Calculated properties

formula & space group & system & theory & volume [Å³ per atom] \\
\hline
tetragonal AgInGeSe4 & No. 82 & +1% uniaxial strain along [001] & MACE-MPA-0 (machine-learned potential) & 27.7 \\